A Ga atom (bonded to 4 O at 1.83 to 1.88 Å) (the lower in coupling of 2 such) in underdense amorphous InGaZnO4 of density 4.75 g/cm³ (quenched structure 3, no defects) was studied in r²SCAN (remark: such values missed their lab check; a learned potential made the glass), where its quadrupole coupling C_Q of ⁷¹Ga equals -9.4 MHz and its field-gradient asymmetry η equals 0.32. The band of the Ge-H stretch of GeH2 bonded to two Si (the higher in wavenumber of 2 such; one mode per cell) at the reacting site before the step H* + H* → H2(g) (with both atoms from the first of two neighbouring top atoms that aren't dimerised (SiH-H and GeH-H); each site atom also has an outer H) on H-covered Si(001)-2×1 (2.4 nm² cell) was studied in r2SCAN+rVV10 (remark: not checked against measurements; this method's intensities are noisy on Si and Ge, and weak ones by twofold or more), where its infrared intensity (per cell, field normal to the surface) equals 9.4 km/mol. tin-doped HfO2, monoclinic P21/c polymorph, 18.8% cation-site doping (zero pressure, one Hf26Sn6O64 SQS) was studied in HSE06 (remark: not checked against measurements), where its shortest edge of the pseudocubic cell equals 5.119 Å, its middle edge of the pseudocubic cell equals 5.131 Å and its longest edge of the pseudocubic cell equals 5.359 Å. Within rev-vdW-DF2, the band of the symmetric N-H stretch of weakly hydrogen-bonded NH2 bonded to Si (4 modes per cell) at the reacting site before the step N-MoF5* + N2H4 → N-MoF4(NHNH2)* + HF (earlier: MoF6 binds at N-H and loses F as HF; one surface proton had also moved) on NH2/NH-terminated β-Si3N4(0001) (6.0 NH2 nm⁻², 6.0 NH nm⁻²) (1.5 nm² supercell) (remark: such values missed their lab check in r2SCAN+rVV10) is found to have a harmonic wavenumber (intensity-weighted mean) of 3413 cm-1. The reaction O-H* + Ru(tmm)(CO)3 → O-Ru(CO)3(tmm·H)* (Ru(tmm)(CO)3 = tricarbonyl(trimethylenemethane)ruthenium) at a full inhibitor layer of trimethoxy(propyl)silane (bound by Si(nPr)(OMe)3 + H* → SiC5H13O2* + CH4O; 2.8 per nm²), less one molecule per cell, on amorphous SiO2 with 4.1 OH/nm² (1.45 nm² surface unit cell) was studied in ωB97M-V//r2SCAN+rVV10 (remark: not checked against measurements; one patch of a glass that a learned potential made; the slab has a lower form), where its reaction energy (from the separated reactants to the adsorbed products) equals -0.52 eV. Within LAK on r2SCAN geometries, a Zn atom (bonded to 4 O; 3.42 Å from the defect) at an O vacancy (charge 0; the missing O was bonded to 1 Ga and 2 Zn; nearest metals Zn at 1.5 Å, Ga at 1.6 Å, Zn at 1.8 Å, Zn at 3.4 Å and In at 3.6 Å) in amorphous indium gallium zinc oxide with an atomic ratio of In:Ga:Zn = 1:1:4 (remark: such values missed their lab check; a learned potential made the glass) is found to have a quadrupole coupling C_Q of ⁶⁷Zn of -13.5 MHz. Pca2₁ HfO2 with 3.12% Ca on cation sites, compensated by vacancies on 1.56% of O sites ((001) growth plane, -3% biaxial strain, disorder represented by a single quasi-random Hf31CaO63 supercell) was studied in PBEsol (remark: not checked against measurements), where its computed band gap (counting any defect levels) equals 3.64 eV. Within transition-state theory with Eckart tunneling on PW6B95-D3(BJ)//ωB97X-D3(BJ), gas-phase abstraction from Ni(dmap)2 by atomic H to form Ni(CH3N(CH3)CHCH(CH3)O)(dmap) and H2 (dmap: 1-dimethylamino-2-propoxide) (remark: not checked against measurements; spin-contaminated) is found to have a log10 of the rate constant in cm³ molecule⁻¹ s⁻¹ (100 °C, high-pressure limit) of -12.9, a log10 of the rate constant in cm³ molecule⁻¹ s⁻¹ (200 °C, high-pressure limit) of -12.4, a log10 of the rate constant in cm³ molecule⁻¹ s⁻¹ (300 °C, high-pressure limit) of -12.0 and a log10 of the rate constant in cm³ molecule⁻¹ s⁻¹ (400 °C, high-pressure limit) of -11.7.